Simulation summary

Compound & System & Functional & Quadrupole coupling eQVzz/h of ⁶⁹Ga [MHz] & Net spin on the atom (in its Voronoi cell) [electrons] \\
\hline
wurtzite GaN & Al–vacancy complex (AlGa–VGa), charge -1, spin 1, about C1 symmetry, nucleus: Ga with 4 N at 1.92 to 1.96 Å, 1.92 Å from the atom with the most spin, the 2nd highest in isotropic coupling's size of 3 such & r²SCAN on HSE06 geometries & 11.1 & -0.006 \\